DFT results

Calculations on Ag3Ga (Pmmn) with r2SCAN yield a minimum Ag–Ag interatomic distance of 2.85 angstrom and a closest Ag–Ga contact distance of 2.85 angstrom.

With r²SCAN+rVV10, we obtain for trigonal Br7Rh3Te (P3m1) a closest Rh–Br contact distance of 2.49 angstrom and a closest Rh–Te contact distance of 2.57 angstrom.